Simulation summary

formula  case  functional  remark  ⁷¹Ga C_Q [MHz]  quadrupolar asymmetry parameter η<sub>Q</sub>
amorphous InGaZnO<sub>4</sub> cooled from the melt at 270 K/ps  Ga atom (bonded to 4 O; 3.98 Å from the defect) at an O vacancy (charge +2; the missing O was bonded to 1 In, 1 Ga and 2 Zn; nearest metals In at 2.2 Å, Ga at 2.4 Å, Zn at 2.4 Å, Zn at 2.5 Å and In at 3.6 Å)  r2SCAN  such values missed their lab check; a learned potential made the glass  4.8  0.89